Simulation summary

LDA run on In5AlP6 [P-4m2] finished: electron effective mass = 0.07 electron masses
PBEsol run on SrPdF6 [Fm-3m] (remark: doubtful) finished: electron effective mass = 1.57 electron masses
LDA run on Mg2CdP2 [P3m1, #156] finished: electron effective mass = 0.23 electron masses
GAM run on Fr2Ag3I2Br3 [C2/m] finished: electron effective mass = 0.27 electron masses